Calculated properties

* tetragonal MgCdZn2O4 (P-4m2), m/n superlattice, m = 1, n = 1: LDA formation energy from the elements -1.9 eV/atom
* monoclinic Pt2Ni2GeSi3 (Pm): PET-OMat-S (machine-learned potential) formation energy from the elements -0.5 eV/atom
* trigonal Pb4C2SnGe (P3m1), m/n superlattice, m = 2, n = 2: GGA-PBE formation energy from the elements 0.9 eV/atom
* tetragonal LiSbS2 (P4/mmm): GGA-PBE formation energy from the elements -0.6 eV/atom
* Be2YNbSi2 (P-3m1): GGA-PBE formation energy from the elements -0.6 eV/atom
* orthorhombic IrCoSi2 (Pmc2_1): r²SCAN (remark: doubtful: it includes the strain energy of another functional's geometry) formation energy from the elements -0.6 eV/atom
* orthorhombic RuNiSi2 (Pmn2_1): GGA-PBE formation energy from the elements -0.6 eV/atom
* hexagonal Co3Si2 (P-6m2): PET-OMat-S (machine-learned potential) formation energy from the elements -0.3 eV/atom
* tetragonal SnGeO4 (P-42_1m): GGA-PBEsol formation energy from the elements -1.7 eV/atom
* trigonal HgZnSeTe (P3m1): GGA-PBEsol formation energy from the elements -0.3 eV/atom
* rhombohedral Zr3CN (R-3): MS2 (remark: doubtful: it includes the strain energy of another functional's geometry) formation energy from the elements -1.1 eV/atom
* hexagonal ZrMoN2 (P-6m2): PET-MAD-S 1.6 (machine-learned potential) formation energy from the elements -1.0 eV/atom
* orthorhombic CsAuTe (Pmma): LDA (remark: doubtful: it includes the strain energy of another functional's geometry) formation energy from the elements -0.7 eV/atom
* orthorhombic Mg2CdAsP (Pmm2), m/n superlattice, m = 1, n = 1: r²SCAN (remark: doubtful: it includes the strain energy of another functional's geometry) formation energy from the elements -0.5 eV/atom
* Pb3CdS4 (R-3m): GGA-PBEsol formation energy from the elements -0.5 eV/atom
* rhombohedral TaW3 (R-3m): r²SCAN formation energy from the elements -0.1 eV/atom